Calculated properties

Formula; Case; Method; Remark; Result
breakdown of CH3C(O)NC already adsorbed on iridium (111) into CH3CO* and CN*; -; harmonic transition-state theory on r2SCAN+rVV10//rev-vdW-DF2; the same calculation in rev-vdW-DF2 missed its lab check on barriers; "log10 of the forward rate constant in s⁻¹ (200 °C) 1.5; log10 of the forward rate constant in s⁻¹ (300 °C) 3.4; log10 of the forward rate constant in s⁻¹ (400 °C) 4.7; log10 of the backward rate constant in s⁻¹ (300 °C, per site at unit coverages) 3.8"
Si(100)-(2×1) surface made up of H–Si–Si–NH2 dimers with all NH2 groups on one side of the row; band of the bend of SiH bonded to three Si (4 modes per cell) at the reacting site after the step N-H* + MoO2Cl2 → N-MoO2Cl* + HCl, lateral cell size 1.2 nm²; rev-vdW-DF2; the product may have lower forms; harmonic wavenumber (intensity-weighted mean) 587 cm-1